Computed values

Formula & Space group & Case & Method & g(E_F), electronic density of states per atom at the Fermi level [states/(eV atom)] \\
\hline
RhSi & Pnma & free-standing (010) slab, 0.31 nm thick,, 2-atomic-layer-thick film & r2SCAN & 0.508 \\
Ni2Si & Pnma & randomly placed Ni atoms on Si sites, 6.2 per 100 lattice sites, or 19% of the Si sites & PBEsol & 0.61 \\